GB diffusion of Bi in the Σ5 (310)[001] symmetric tilt GB of fcc Rh by PBEsol (remark: the same calculation in r2SCAN missed its lab check) => Ea along [001], with any defect formation energy included 2.38 eV, Ea along [1-30], with any defect formation energy included 2.51 eV
N diffusion along the (11-24)[1-100] symmetric tilt grain boundary in hcp Ru by r2SCAN (remark: this method missed its lab check) => Ea along [1-100], with any defect formation energy included 1.63 eV, Ea along [22-4-3], with any defect formation energy included 1.33 eV, activation energy difference relative to bulk diffusion, along the easiest direction 0.32 eV, activation energy in the easiest direction minus the bulk value, plus the segregation energy -1.48 eV
O diffusion along the Σ11 (332)[1-10] symmetric tilt grain boundary in fcc Cu by PBEsol (remark: the same calculation in r2SCAN missed its lab check) => Ea along [1-10], with any defect formation energy included 0.29 eV, Ea along [11-3], with any defect formation energy included 1.28 eV, activation energy difference relative to bulk diffusion, along the easiest direction -0.28 eV, activation energy in the easiest direction minus the bulk value, plus the segregation energy -1.34 eV
grain-boundary diffusion of Cu along the Σ11 (113)[1-10] symmetric tilt boundary of fcc Ir by RPBE (remark: the same calculation in r2SCAN missed its lab check) => Ea along [1-10], with any defect formation energy included 2.51 eV, Ea along [33-2], with any defect formation energy included 3.54 eV, activation energy difference relative to bulk diffusion, along the easiest direction -1.30 eV, activation energy in the easiest direction minus the bulk value, plus the segregation energy -1.50 eV